Computed values

A (110) film of AuInSn2 (about 7 Å thick (on the ordered crystal's own axes), with Cu for the outermost In) was studied in DFT (PBEsol), where its work function equals 4.44 eV.